According to transition-state theory on r2SCAN+rVV10, the reaction Si-Si + HF → Si-F + H-Si of one molecule with one Si-Si bond in Si-rich hydrogenated amorphous silicon nitride (a-SiN:H, 13 at.% H, Si₅₂N₅₆H₁₆ supercell) (at one 2.44 Å bond picked for a low product, with the attacked Si bonded to 3 N and 1 Si, and the leaving Si to 3 N and 1 Si at angles of 90°, 114° and 119° to the bond) (remark: not checked against measurements; the glass is a bond-switching model; the highest of 2 saddles; a higher saddle may lie on the way; no tunnelling or back reaction) has a log10(A/s⁻¹) at 25 °C (ZPE term included in A) of 14.2, a log10 of the reaction rate constant k in s⁻¹ at 400 °C, starting from the molecular precursor state beside the bond of 10.0, a log₁₀ k_eff (effective rate per bond in s⁻¹, equilibrium with 1 bar gas, 400 °C) of -3.7, a log10(A/s⁻¹) at 400 °C (ZPE term included in A) of 13.8, a log10 of the reaction rate constant k in s⁻¹ at 900 °C, starting from the molecular precursor state beside the bond of 11.5 and a log₁₀ k_eff (effective rate per bond in s⁻¹, equilibrium with 1 bar gas, 900 °C) of 0.4.